compound, case, functional, remark, result
isolated slab with 6 metal-atom layers built from bulk P21/c Hf₀.₅Zr₀.₅O₂ in the (111) orientation, "Hf and Zr in alternate planes, bare, doped with 2 Gd for Hf and 1 O vacancy per 49 Å² cell, dopants in the second cation layer", one-shot HSE06 on r2SCAN+rVV10 orbitals and geometries, not checked against measurements; the k-mesh can miss a band edge; 4f levels left out, depth of the valence band maximum below the vacuum level of the face near the dopants 7.12 eV; far-side ionization potential (IP) 7.92 eV; EA (surface nearest the dopants) 2.14 eV; electron affinity of the far surface 2.94 eV; theoretical E_gap (counting any surface states) 5.0 eV
(0001) slab in vacuum with 7 cation layers cleaved from bulk wurtzite GaN (space group P6_3mc), "2×2 cell, with 3 × (OH⁻ added on the positive face and H⁺ added on the negative face), doped with 1 Al for Ga per 35 Å² cell, dopants in the outermost cation layer at the polarization's negative face", r2SCAN+rVV10, not checked against measurements; sensitive to the arrangement of H; the k-mesh can miss a band edge, ionisation potential at the positive polar surface 5.13 eV; IP on the negative side of the polarization 4.06 eV; EA of the positively polarized surface 2.91 eV; Eea (negatively polarised face) 1.84 eV; theoretical E_gap (counting any surface states) 2.2 eV
isolated slab with 5 metal-atom layers built from bulk P21/c ZrO₂ in the (010) orientation, bare, HSE06 on r2SCAN+rVV10 geometries, not checked against measurements; the k-mesh can miss a band edge, ionisation energy I (mean of top and bottom faces) 8.78 eV; χ (mean of both faces) 4.12 eV
a free-standing (11-20) film of 10 cation layers cut from wurtzite (P63mc) ZnO, with 1 × (O replaced by 2 Cl) on each face per 29 Å² cell, r2SCAN+rVV10, not checked against measurements; the k-mesh can miss a band edge, ionisation energy I (mean of top and bottom faces) 6.55 eV; χ (mean of both faces) 4.99 eV; theoretical E_gap (counting any surface states) 1.6 eV
isolated slab with 3 metal-atom layers built from bulk P21/c Hf₀.₅Zr₀.₅O₂ in the (-111) orientation, "Hf and Zr in alternate planes, with 4 × (O replaced by 2 F) on each face per 44 Å² cell", r2SCAN+rVV10, the same calculation in HSE06 missed its lab check; the k-mesh can miss a band edge, ionisation energy I from bulk Ev at the face with higher E_vac 9.59 eV; ionisation potential from the bulk valence band maximum at the lower-vacuum-level face 9.55 eV
a free-standing (110) film of 6 cation layers cut from rutile (P42/mnm) TiO2, "2×1 cell, bare, doped with 1 Ge for Ti per 38 Å² cell, dopants in the outermost cation layer", r2SCAN+rVV10, not checked against measurements; the k-mesh can miss a band edge, depth of the valence band maximum below the vacuum level of the face near the dopants 7.64 eV; far-side ionization potential (IP) 7.62 eV; EA (surface nearest the dopants) 5.57 eV; electron affinity of the far surface 5.55 eV; theoretical E_gap (counting any surface states) 2.1 eV
isolated slab with 6 metal-atom layers built from bulk P21/c HfO₂ in the (111) orientation, "bare, doped with 1 Ti for Hf per 49 Å² cell, dopants in the second cation layer", one-shot HSE06 on r2SCAN+rVV10 orbitals and geometries, not checked against measurements; the k-mesh can miss a band edge, depth of the valence band maximum below the vacuum level of the face near the dopants 7.93 eV; far-side ionization potential (IP) 7.80 eV; EA (surface nearest the dopants) 2.97 eV; electron affinity of the far surface 2.85 eV; theoretical E_gap (counting any surface states) 5.0 eV
a free-standing (0001) film of 6 cation layers cut from hexagonal (P-3m1) La2O3, "indexed on a 3.9 × 3.9 × 6.1 Å cell, 2×2 cell, bare, doped with 1 Lu for La per 53 Å² cell, dopants in the outermost cation layer", r2SCAN+rVV10, not checked against measurements; the k-mesh can miss a band edge; 4f levels left out, depth of the valence band maximum below the vacuum level of the face near the dopants 5.44 eV; far-side ionization potential (IP) 5.63 eV; EA (surface nearest the dopants) 1.28 eV; electron affinity of the far surface 1.47 eV; theoretical E_gap (counting any surface states) 4.2 eV